compound & symmetry & case & method & remark & lowest optical-branch frequency at the BZ center (negative for an imaginary mode) [cm-1] \\
\hline
half-Heusler MgNiBi & - & - & r2SCAN meta-GGA & - & 154.2 \\
Mg2Zn3O5 & R3m & - & SevenNet-0 (machine-learned potential) & - & 60.95 \\
orthorhombic AlPS₄ & I222 & +0.8% biaxial strain parallel to (001) & MACE-MPA-0+D3(BJ) (machine-learned potential) & doubtful: it relaxed to a cell whose proportions differ from the given one's by over 8% & 62.67 \\
tetragonal Mo₃Ni₂Si₁₀ & I4/mmm & - & PET-OMat-S (machine-learned potential) & - & 82.60 \\
trigonal K₂PtC₂ & P3̄m1 & +1.5% biaxial strain parallel to (112̄0) & DFT (PBEsol) & - & 55.16 \\
trigonal Ge₃Pb₂C₃ & P3m1 & - & PET-OMat-S (machine-learned potential) & - & 31.39 \\
orthorhombic Ta₂Mo₃Co₃ & Amm2 & - & PET-OMat-S (machine-learned potential) & - & -63.22 \\
monoclinic YInAl₂N₄ & C2/m & - & PET-OMAD-S (machine-learned potential) & - & 144.9 \\
monoclinic ordered TiTa₀.₅Nb₀.₅W₂ & P2/m & - & DFT (PBEsol) & - & 76.96 \\
orthorhombic Ru₃IrO₈ & Cmmm & - & DFT (PBE) & - & 186.4 \\
NaMo2O4 & Fd-3m & - & MACE-MPA-0 (machine-learned potential) & not the ground state & -348.9 \\
tetragonal Ba₂ZrPbO₆ & P4/mmm & +2.4% biaxial strain parallel to (001) & SevenNet-l3i5 (machine-learned potential) & - & -52.07 \\